First-principles data

| formula | symmetry | system | theory | remark | result | lab value |
|---|---|---|---|---|---|---|
| rhombohedral LiSnAs | R-3m | - | r2SCAN | - | unit-cell edge length a 4.214 Å; cell length c 26.02 Å | - |
| monoclinic BaNpP2O8 | C2/c | neutral missing Ba atom (v(Ba)), 48-atom cell, from the pure elements | HSE06 | doubtful: it includes the strain energy of another functional's geometry | energy of formation 11.24 eV | - |
| hexagonal BaAgBi | P-6m2 | neutral missing Bi atom (v(Bi)), 24-atom cell, from the pure elements | PBEsol | - | energy of formation 2.65 eV | - |
| hexagonal Co4PdNi | P-6m2 | - | HSE06 | - | density of electronic states g(E) within roughly 0.2 eV on either side of the Fermi level 0.331 states/eV per atom; electron spin polarization in an energy window around E_F -31.20 %; highest spin moment of any atom 2.159 μ_B | - |
| trigonal Ti2Ni3Si4 | P-3m1 | substitutional Ta impurity at the Ti site (Ta(Ti)), 1 in 8 | r2SCAN | - | density of electronic states g(E) within roughly 0.4 eV on either side of the Fermi level 0.374 states/eV per atom | - |
| rhombohedral MgSn4Te5 | R-3m | - | HSE06 | doubtful: it includes the strain energy of another functional's geometry | enthalpy of formation -0.40 eV/atom | - |
| wurtzite gallium(III) phosphide | - | substitutional Al impurity at the Ga site (Al(Ga)), 1 in 24 | r2SCAN | - | unit-cell edge length a 3.843 Å; cell length c 6.338 Å; mean dopant–neighbour distance over the 4 closest atoms 2.364 Å; relative variation of the volume per atom 0.076 % | - |
| cubic perovskite barium tin oxide | - | substitutional Rh impurity at the Sn site (Rh(Sn)), 1 in 8 | OFR2 | - | calculated widest DOS gap near the Fermi level E_F 0.645 eV; calculated electronic gap between occupied and empty levels 0.000 eV | undoped BaSnO3 (perovskite, Pm-3m): band gap 3.1 eV |
| hexagonal LuNiIn | P-62m | - | optPBE-vdW | doubtful: it includes the strain energy of another functional's geometry | enthalpy of formation -0.48 eV/atom | - |
| tetragonal LaNiSiN | P4/nmm | substitutional P impurity at the N site (P(N)), 1 in 8 | r2SCAN | - | density of electronic states g(E) within roughly 0.4 eV on either side of the Fermi level 0.456 states/eV per atom | - |
| tetragonal HfZrGa2 | I4_1md | - | HSE06 | doubtful: it includes the strain energy of another functional's geometry | enthalpy of formation -0.66 eV/atom | - |
| hexagonal Mg3PdAl3Ge2 | P-62m | - | r2SCAN | - | unit-cell edge length a 6.733 Å; cell length c 4.016 Å | - |